| Crystal | System | Method | Remark | Ionization energy [eV] |
|---|---|---|---|---|
| BiSbTe3 | sheet | RPBE | - | 5.03 |
| NbSI2 | sheet | AM05 | - | 4.97 |
| Hf2S3Se | sheet, +3% uniaxial strain in its plane, at right angles to a shortest lattice vector, other dimensions held | RPBE | - | 6.07 |
| BiSbSeTe2 | sheet, +2% biaxial strain in its plane | PBE | - | 5.31 |
| Bi2Te3 (bismuth telluride) | sheet | LDA | - | 5.59 |
| BiGeS4Sb | sheet, +0.5% biaxial strain in its plane | r²SCAN+rVV10 | doubtful | 5.89 |
| AsBrZr | sheet, -1.2% uniaxial strain in its plane, at right angles to a shortest lattice vector | PBE0@PBE | doubtful | 5.67 |
| PtS2Se4Sn2 | sheet | optB86b-vdW | - | 5.81 |
| TlGaTe2 (thallium gallium telluride) | sheet | PBE+SOC | doubtful | 4.67 |
| SbScSeTe2 | sheet | r2SCAN | doubtful | 6.00 |
| Bi3SbTe6 | sheet | PBE | - | 5.28 |
| GeAs2STe3 | sheet | r2SCAN | doubtful | 4.87 |